{"compound": "Ru2Si3", "space_group": "P-3m1", "method": "r²SCAN", "ρλ along the c-axis [10⁻¹⁶ Ω m²]": 11.09}
{"compound": "BaIrRhC2", "space_group": "I-4m2", "method": "PBEsol", "atomic volume [Å³/atom]": 15.7}
{"compound": "InAuAg2", "space_group": "P4/mmm, #123", "method": "HSE12s", "theoretical VBM–CBM gap [eV]": 0.00}
{"compound": "Be2Si2PBi3", "space_group": "C2, #5", "method": "PBEsol", "remark": "without LO-TO splitting", "highest optical phonon frequency at Γ [cm^-1]": 574}
{"compound": "SrH2SnO2BrCl", "space_group": "Cm, #8", "method": "PBEsol", "static k value": 14.7}
{"compound": "Y3As2Bi", "space_group": "P-3m1, #164", "system": "(0001) in-plane biaxial strain of +1.6%, no out-of-plane cell relaxation", "method": "PET-OMat-S (machine-learned potential)", "remark": "without LO-TO splitting", "highest optical phonon frequency at Γ [cm^-1]": 178}
{"compound": "HfPbSc2O6", "space_group": "R3, #146", "method": "vdW-DF3-opt1", "CBM effective mass [mₑ]": 1.06}
{"compound": "TlCdAsSe", "space_group": "R3m, #160", "method": "PET-OMat-S+D3(BJ) (machine-learned potential)", "remark": "without LO-TO splitting", "highest optical phonon frequency at Γ [cm^-1]": 189}
{"compound": "ordered Mg0.5Hg0.5S", "space_group": "Cm, #8", "method": "PBEsol", "CBM effective mass [mₑ]": 0.15}
{"compound": "HgPt2La2", "space_group": "Immm, #71", "method": "SevenNet-0 (machine-learned potential)", "remark": "doubtful: it relaxed to a cell whose proportions differ from the given one's by over 8%", "E_f [eV/atom]": -0.97}
{"compound": "Al3AuRu2", "space_group": "Cmmm, #65", "method": "LDA", "remark": "doubtful: it includes the strain energy of another functional's geometry", "E_f [eV/atom]": -0.67}
{"compound": "AgSrF4", "space_group": "I4/mcm, #140", "method": "r²SCAN", "E_f [eV/atom]": -2.75}
{"compound": "GaPdZr", "space_group": "P-6m2, #187", "method": "SG4", "avg. Fermi velocity vF [10⁵ m/s]": 4.677}
{"compound": "Ta2VMnCo2", "space_group": "C2/m", "method": "PBEsol", "softest optical mode frequency at q = 0 (negative if unstable) [cm^-1]": 116.7}
{"compound": "Hg3STe2", "space_group": "C2, #5", "method": "HSE06", "atomic volume [Å³/atom]": 32.0}
{"compound": "W2VCN2", "space_group": "C2, #5", "system": "under 10 GPa", "method": "r²SCAN", "mean density of states in a window of roughly ±0.2 eV centred on EF [states/eV per atom]": 0.334}